Simulation summary

Calculations on the Al-W pair (Al_Hf–W_Hf) in m-HfO2 (charge 0, spin 1/2, about C1 symmetry, nucleus: W with 7 O at 1.93 to 2.20 Å, part of the defect and with the most spin) with r2SCAN on HSE06 geometries (remark: transition-metal guests' couplings missed their lab check; the orbital term is left out, and may be large; the isotropic part lacks core polarization; in a test radical the isotropic part was over 25% off the all-electron value) yield an anisotropic ¹⁸³W hyperfine coupling constant b (A∥ = a + 2b) of 33.1 MHz.
Calculations on CF2/α-cristobalite SiO2(101) with 4.9 Si–H nm⁻² (coverage 0.61 per nm², reacted: CHF2 (with H from the surface, on Si)) with rev-vdW-DF2//r2SCAN+rVV10 (remark: not checked against measurements; other products may be lower) yield an energy change on reactive adsorption of the gas-phase molecule (negative if exothermic) of -2.56 eV.
Calculations on an ordered monolayer of the sulfonic acid C6H6O3S (R-SO3H → RSO3* + H*, R = phenyl, H* on a surface anion) on clean rutile TiO2(110) (2-molecule cell, 5.23 molecules/nm²) with BEEF-vdW on rev-vdW-DF2 geometries (remark: not checked against measurements; sensitive to the slab's thickness; not every molecule is bonded to the surface; protons moved, so the layer isn't quite the equation's product) yield an energy change per molecule on reaction of the gas with the uncoated surface (negative if energy is released) of -1.34 eV.
Calculations on an extra Ni atom in porous organosilicate glass (SiCOH) with two methyl groups to three Si (charge +2, mean over cells' lowest sites) with r2SCAN (remark: the glass is a bond-switching model) yield a q_Bader(Ni) of 1.33 e and a total magnetization of 2 Bohr magnetons.
With ωB97M(2) with measured sublimation enthalpies, we obtain for the reaction Pt(CH3)3Cp(g) + (CH3)3CNH2(g) → Pt(s) + CH3C(CH2)NH2(g) + 9/2 C2H4(g) (remark: the same calculation in ωB97M-V missed its lab check) a ΔH(298 K) of reaction of 1.82 eV.
Calculations on a B interstitial defect (B_i) in monoclinic YAl3N4 (space group Cm) (atomically ordered alloy) with HSE06 (remark: a lower state may be missing; the guest may have taken a host atom's site; a charge may not be stable; the host's gap may be too narrow; this method missed its lab check) yield a charge-state transition level (2+/3+) referenced to the VBM of 2.53 eV and a charge-state transition level (2+/3+) under the CBM of 1.20 eV.
Calculations on a shorted capacitor of polar (Pca21) Hf0.5Zr0.5O2 (001) between RuAl(110) electrodes (8 cation planes thick, ordered alloy, CsCl-type RuAl strained to fit the film, abrupt single-domain model, polarization counted from cubic fluorite, with 1/2 O removed and 1/2 N added for each outermost cation at its top interface, polarized away from the top interface) with LDA on r2SCAN+rVV10 geometries (remark: not checked against measurements) yield an electron barrier shift ΔΦe at the upper interface (nonstoichiometric minus stoichiometric) of 0.01 eV.
Calculations on an ordered alloy with Sb on 1 of 8 P sites in InP (space group F-43m) (neutral In8P7Sb cell of symmetry F-43m, in shear on (111) along [11-2], other stresses relaxed) with r2SCAN yield a stored elastic energy under 21% shear deformation of 73.5 meV per atom, a stored elastic energy under 24.5% shear deformation of 95.6 meV per atom, a stored elastic energy under 28% shear deformation of 119.2 meV per atom, a stored elastic energy under 29.8% shear deformation of 131.3 meV per atom, a stored elastic energy under 31.5% shear deformation of 143.4 meV per atom and a stored elastic energy under 33.2% shear deformation of 155.3 meV per atom.
Calculations on Ti on W's site in 2H-WSe2 (space group P63/mmc) (net spin 0 μB at charge 0 and 1 μB at charge -1) with HSE06 (remark: the spin is unsure; such values missed their lab check) yield an E_rel (q = 0, from the q = -1 geometry) of 0.02 eV, a Huang–Rhys factor in charge state 0, starting from the geometry of charge state -1 of 1.5, an energy of the effective phonon mode at charge 0, 1D configuration coordinate for the 0/-1 transition of 14 meV, an E_rel (q = -1, from the q = 0 geometry) of 0.02 eV, a Huang–Rhys factor in charge state -1, starting from the geometry of charge state 0 of 1.1 and an energy of the effective phonon mode at charge -1, 1D configuration coordinate for the 0/-1 transition of 13 meV.
With r2SCAN, we obtain for a Ga atom (bonded to 4 O; 3.57 Å from the defect) at an O vacancy holding two H (charge 0; as two H on metals; the missing O was bonded to 1 In, 2 Ga and 1 Zn; nearest metals Ga at 2.0 Å, Ga at 2.2 Å, In at 2.3 Å, Zn at 2.8 Å and Ga at 3.4 Å) in amorphous InGaZnO_x (In/Ga/Zn molar ratio 2/3/1) (remark: such values missed their lab check; a learned potential made the glass) a ⁷¹Ga quadrupole coupling constant (C_Q) of -8.6 MHz and a quadrupole asymmetry parameter η of 0.70.
With r2SCAN+rVV10 + harmonic transition-state theory on rescaled r2SCAN geometries and vibrations, we obtain for F interstitial migration in hexagonal Os (space group P6_3/mmc) (∥ [001] (fastest axis), P_HF = P_H2 = 1 bar, dilute behavior assumed, formation of compound phases excluded) (remark: not checked against measurements; reaching this path from the most stable site may cost more) a log₁₀[Φ/(atoms m⁻¹ s⁻¹)] at 100 °C of -101.3, a log₁₀[Φ/(atoms m⁻¹ s⁻¹)] at 400 °C of -48.2 and a log₁₀[Φ/(atoms m⁻¹ s⁻¹)] at 800 °C of -23.5.
With ωB97M-V//ωB97X-D3(BJ), we obtain for the gas-phase ion-pair formation e⁻ + SiCl3(hfac) → SiCl3⁺ + hfac⁻ + e⁻ (hfac: hexafluoroacetylacetonato) (remark: not checked against measurements) a 0 K thermochemical limit for the reaction of 8.04 eV.
With PBEsol on rescaled r2SCAN geometries, we obtain for sulfur trapped by the nickel vacancy in orthorhombic Ni2Si (space group Pnma) (most stable inequivalent Ni site, 8 Ni neighbours around S, a single Si moved off its own site onto an Ni site, including the vacancy formation energy, S supplied by H2S with H2 as by-product, Ni removed to elemental Ni) (remark: not checked against measurements) a solution energy without ZPE correction of 3.15 eV and a solution energy including r2SCAN zero-point energy of 3.07 eV.
With CCSD(T)//ωB97X-D3(BJ), we obtain for BF2CH3 + HF → BF3 + CH4 (gas-phase protonolysis) (remark: the same calculation in ωB97M-V missed its lab check on activation energies) a singlet TS enthalpy relative to isolated reactants (T = 298 K) of 113.9 kJ mol⁻¹.
Calculations on vacancy-trapped carbon in tetragonal Ta (space group P4_2/mnm) (the lowest of the inequivalent Ta sites, C next to 7 Ta, host Ta displaced off the lattice sites, including the vacancy's formation, C taken from CH4 with release of H2) with RPBE on rescaled r2SCAN geometries (remark: not checked against measurements) yield a solution energy without ZPE correction of 3.32 eV and a solution energy including r2SCAN zero-point energy of 2.77 eV.
With PBEsol, we obtain for a 3-atom Ta cluster on monolayer MoTe2 (lowest form found, unreacted with the surface) (remark: the same calculation in r2SCAN+rVV10 missed its lab check; rests on an intact structure that is metastable against reacting with the surface) an Eb/n relative to isolated adatoms (positive = attractive) of 2.46 eV, a dissociation energy for loss of one atom as an isolated adatom of 4.28 eV, an energy per atom above the bulk-metal reference of 3.71 eV and an energy released per atom on forming the adsorbed cluster from free gas-phase atoms (positive if exothermic) of 5.22 eV.
With LAK on r2SCAN geometries, we obtain for a Ga atom (bonded to 4 O; 3.07 Å from the defect) at an O vacancy (charge +2; the missing O was bonded to 2 Ga and 1 Zn; nearest metals Zn at 1.7 Å, Ga at 2.2 Å, Ga at 2.6 Å, Ga at 3.1 Å and Zn at 3.1 Å) in amorphous Ga-Zn oxide (Ga:Zn = 2:1) (remark: such values missed their lab check; a learned potential made the glass; includes a lasting rearrangement of the glass) a ⁷¹Ga quadrupole coupling constant (C_Q) of -11.8 MHz.
With r2SCAN+rVV10//rev-vdW-DF2, we obtain for Co(CH2CHCH2)(CO)3* on Co/Si-terminated CoSi(100) precovered with 2.6 N(CH3)2/nm² (surface cell area 1.56 nm²) (remark: the same calculation in rev-vdW-DF2 missed its lab check on clean surfaces; an adsorbed state may be short-lived; the energy of spin polarization is rev-vdW-DF2's; the slab's lower magnetic state isn't used) an adsorption energy relative to that on the clean surface (positive = destabilized) of 0.39 eV.
With DD-r2SCAN, we obtain for the F-Ge pair (F_O–Ge_Al) in α-Al2O3 (space group R-3c) (global-minimum configuration found for each charge state) (remark: the pair may not be bound; its two charges lie on unlike sites or axes; not checked against measurements) a charge-state transition level (0/2+) referenced to the VBM of 5.94 eV, a pressure coefficient of the (+2/0) transition level relative to the valence band maximum of 22 meV/GPa and a d[EC − ε(+2/0)]/dP of 28 meV/GPa.
With LDA on r2SCAN+rVV10 geometries, we obtain for Ce in place of Hf at the 180° domain wall on (010) in polar orthorhombic (Pca21) Hf0.5Zr0.5O2 (with the tetragonal pattern kept and the polar layers in register, cations ordered in planes that alternate along c, charge 0, defect at (0, 0, 0) of the non-polar parent's cell, one defect per 53 Å² of wall, wall moving with oxygen staying in its cation tetrahedron) (remark: not checked against measurements; may be far too low, as this method favours a form midway through the step) an activation energy for motion of an equal area of pristine domain wall of 0.080 eV.
With collision-limit rate theory on r2SCAN-D4//ωB97X-D3(BJ), we obtain for the gas-phase protolysis Co(acac)2 + HN(CH3)2 → Co(N(CH3)2)(acac) + Hacac (Hacac: acetylacetone (enol), acac: acetylacetonate) (remark: the same calculation in ωB97M-V missed its lab check on rates; no saddle was found, and the real rate may be far lower) an upper bound on log10 k_HPL at 100 °C (k in cm³/molecule/s) of -27.0, an upper bound on log10 k_HPL at 200 °C (k in cm³/molecule/s) of -22.9, an upper bound on log10 k_HPL at 300 °C (k in cm³/molecule/s) of -20.3 and an upper bound on log10 k_HPL at 400 °C (k in cm³/molecule/s) of -18.4.
Calculations on an O atom (neighbours Zn at 2.08 Å (which has 4 O), In at 2.17 Å (6 O), In at 2.18 Å (6 O), In at 2.29 Å (5 O)) in amorphous InGaZnO_x (In/Ga/Zn molar ratio 5/1/3) (pristine, quenched model 5, 1 eV broadening, energies calibrated against the measured ZnO peak) with LAK with a full core hole on r2SCAN geometries (remark: such values missed their lab check; a learned potential made the glass) yield an oxygen K-edge XAS onset (0.25 Mb cross-section threshold) of 531.33 eV, a centre of gravity of the oxygen K-edge X-ray absorption spectrum over 528–548 eV of 538.21 eV, a photon energy of the 1st of 4 absorption maxima at the oxygen K edge of 532.9 eV, an absorption peak position E_peak at the O K edge (peak 2 of 4) of 537.8 eV, an O K-edge photoabsorption peak location (no. 3 of 4) of 541.1 eV and an O K-edge NEXAFS peak position (4th of 4) of 544.8 eV.
Calculations on a Si atom occupying a Hf lattice site (Si_Hf) in ordered Hf0.5Zr0.5O2 (space group Pc) (μ_tot(q = +1) = 1 μB, μ_tot(q = 0) = 0 μB) with HSE06 (remark: it has rearranged away from the named sites; such values missed their lab check) yield an energy of the effective phonon mode at charge +1, 1D configuration coordinate for the +1/0 transition of 29 meV, an E_rel (q = 0, from the q = +1 geometry) of 1.60 eV, a Huang–Rhys factor in charge state 0, starting from the geometry of charge state +1 of 49, an energy of the effective phonon mode at charge 0, 1D configuration coordinate for the +1/0 transition of 29 meV and an emission FWHM at 0 K for electron capture in charge state +1 of 0.61 eV.
Calculations on the reaction O-H* + GaBr3 → O-GaBr2* + HBr (first ligand exchange) on hydroxylated β-Ga2O3(010), with 5.8 terminal OH and 5.8 bridging OH per nm² (1.37 nm² cell) with HSE06-D3(BJ)//r2SCAN+rVV10 (remark: r2SCAN+rVV10 missed its lab check on barriers; a lower path may exist; the path ends above the lowest product, and the step's own rise may be far lower; the saddle may be that of another motion) yield an overall reaction barrier, maximum energy rise from any state to a subsequent state, including product desorption of 1.33 eV.